tetragonal Fe₂BaAs₂, (110)-plane biaxial strain: -2.25%, cell clamped out of plane | DFT (PBE) (remark: doubtful) | average DOS within approximately ±0.2 eV of the Fermi level 0.630 states/eV per atom | elastic strain energy 12.71 meV atom⁻¹ | mean in-plane normal stress in the tension-positive convention -4.650 GPa